First-principles data

formula; space group; system; functional; result
tetragonal Co8Li3ZnGe4; No. 139; -; PBEsol; "elastic stiffness c33 187.1 GPa; elastic stiffness c44 102.9 GPa; polycrystalline Poisson's ratio ν (Hill average) 0.244; longitudinal acoustic velocity (polycrystalline average) 5.642 km/s; v_t (polycrystal) 3.283 km/s; Debye temperature Θ_D from the average sound velocity 486.3 K"
tetragonal Lu5Ru4In; No. 123; in the Sc5Ru4In lattice; PBEsol; "elastic stiffness c33 223.8 GPa; elastic stiffness c44 77.37 GPa; polycrystalline Poisson's ratio ν (Hill average) 0.333; longitudinal acoustic velocity (polycrystalline average) 4.485 km/s; v_t (polycrystal) 2.247 km/s; Debye temperature Θ_D from the average sound velocity 291.4 K"
LuNiSi; I41md; -; HSE06; "elastic stiffness c33 206.3 GPa; elastic stiffness c44 52.06 GPa; polycrystalline Poisson's ratio ν (Hill average) 0.309; longitudinal acoustic velocity (polycrystalline average) 4.763 km/s; v_t (polycrystal) 2.506 km/s; Debye temperature Θ_D from the average sound velocity 322.9 K"
trigonal Pt2Tl3; No. 164; -; r2SCAN; "elastic stiffness c33 160.6 GPa; elastic stiffness c44 27.29 GPa; polycrystalline Poisson's ratio ν (Hill average) 0.403; longitudinal acoustic velocity (polycrystalline average) 2.749 km/s; v_t (polycrystal) 1.107 km/s; Debye temperature Θ_D from the average sound velocity 132.5 K"
hexagonal Mo3Rh2Ni; No. 187; -; r2SCAN; "elastic stiffness c33 467.5 GPa; elastic stiffness c44 111.1 GPa; polycrystalline Poisson's ratio ν (Hill average) 0.369; longitudinal acoustic velocity (polycrystalline average) 5.829 km/s; v_t (polycrystal) 2.652 km/s; Debye temperature Θ_D from the average sound velocity 368.4 K"
rhombohedral SrTiH4; No. 166; -; PBEsol; "elastic stiffness c33 176.3 GPa; elastic stiffness c44 47.25 GPa; polycrystalline Poisson's ratio ν (Hill average) 0.288; longitudinal acoustic velocity (polycrystalline average) 5.742 km/s; v_t (polycrystal) 3.135 km/s; Debye temperature Θ_D from the average sound velocity 477.4 K"
hexagonal ReCo3; No. 194; -; PBEsol; "elastic stiffness c33 520.9 GPa; elastic stiffness c44 122.4 GPa; maximum atom-resolved spin moment 0.180 μB; polycrystalline Poisson's ratio ν (Hill average) 0.294; longitudinal acoustic velocity (polycrystalline average) 6.118 km/s; v_t (polycrystal) 3.302 km/s"
hexagonal CaZnGe; No. 194; -; r2SCAN; "elastic stiffness c33 67.65 GPa; elastic stiffness c44 38.38 GPa; polycrystalline Poisson's ratio ν (Hill average) 0.182; longitudinal acoustic velocity (polycrystalline average) 5.070 km/s; v_t (polycrystal) 3.160 km/s; Debye temperature Θ_D from the average sound velocity 372.2 K"